Calculated properties

Q: What does PBE with spin-orbit coupling, by independent particles and with the shift to HSE06's gap, where absorption reaches 1 per μm give for Cs<sub>2</sub>BiReO<sub>6</sub> (R3m, rhombohedral) (gap: HSE06, wavelength: 589, thickness: 500) (remark: by direct transitions alone, 0.12 eV above the indirect gap)?
A: The photon energy at which absorption reaches 1 per μm with spin-orbit coupling is 3.89 eV.

Task: estimate the DFT-PBEsol result for Ca<sub>2</sub>TiO<sub>4</sub> (Pbca, orthorhombic).
Answer: formation energy -3.2 eV/atom

Q: What does DFT-r2SCAN give for BaSb<sub>2</sub>O<sub>4</sub> (P2<sub>1</sub>/m, monoclinic)?
A: The density-of-states mass of the electrons is 1.77 mₑ, the electron mass in the lightest direction is 0.79 mₑ, the electron mass in the heaviest direction is 6.22 mₑ, the electrons' distance to the next band at their edge is 0.46 eV, the density-of-states mass of the holes is 6.20 mₑ and the hole mass in the lightest direction is 0.62 mₑ.

Task: estimate the a learned potential, harmonic, on a structure that the potential relaxed and DFT didn't result for GeIr<sub>2</sub>OsSe<sub>5</sub> (Pca2<sub>1</sub>, orthorhombic) (element: Ge).
Answer: lowest optical phonon at Γ (negative if imaginary) by a learned potential 51 cm⁻¹, highest phonon at Γ without the LO shift by a learned potential 282 cm⁻¹, lowest phonon among the waves that double the cell (negative if imaginary) by a learned potential 26 cm⁻¹, most imaginary phonon (negative, or 0 if there is none) by a learned potential 0 cm⁻¹, top of the phonon spectrum by a learned potential 286 cm⁻¹ and mean phonon frequency by a learned potential 198 cm⁻¹